First-principles data

amorphous gallium-zinc oxide (1:5 Ga:Zn), H atom (neighbours Zn at 1.67 Å (which has 3 O), Zn at 1.74 Å (4 O), Zn at 2.22 Å (4 O); nearest O at 2.41 and 2.65 Å) at interstitial H (charge -1; as H on metal; nearest metals Zn at 1.7 Å, Zn at 1.7 Å, Zn at 2.2 Å, Zn at 2.8 Å and Zn at 3.4 Å) by r2SCAN meta-GGA (remark: such values missed their lab check, which had only other elements; a learned potential made the glass; usually not the lowest form at this charge) → ²H quadrupole coupling constant C_Q 0.052 MHz, electric field gradient asymmetry parameter 0.26
HfO2:Sc (Pca2₁, 6.25% cation-site substitution, 1.56% of O sites vacant for charge balance), (111) film, in-plane biaxial strain -2%, a single quasi-random Hf30Sc2O63 configuration, best (lowest) unconstrained path found for reversing P in 32 f.u. by r2SCAN meta-GGA (remark: not checked against measurements) → energy barrier to polarisation reversal, ΔEb 33.6 meV per formula unit
β-Si3N4(0001) surface terminated with 6.0 NH2 and 6.0 NH per nm², those unreacted N-H bonds that were held in place (17 per cell) around the step N-HfCl3* + N2H4 → N-HfCl2(NHNH2)* + HCl (earlier: HfCl4 binds at N-H and loses Cl as HCl), supercell cross-section 1.5 nm² by finite-field PBEsol (remark: not checked against measurements; the product may have lower forms; each bond is taken as a local mode) → post-reaction IR intensity summed over their stretching modes, with the field perpendicular to the surface 119 km/mol
amorphous Ta40W35Si25 with one added Zn atom, geometry-optimized from the largest cavities, site average by PBEsol on r²SCAN geometries (remark: not checked against measurements; a learned potential made the glass; the glass settled further at some sites) → E_sol (ref. bulk Zn) 0.70 eV